half-Heusler TiIrAs (F-43m), -0.5% isotropic strain within the (001) plane / vdW-DF-C09 / V/N 17.1 Å^3/atom
Sc3Te2Se (P-3m1) / HSE06 hybrid DFT / V/N 23.4 Å^3/atom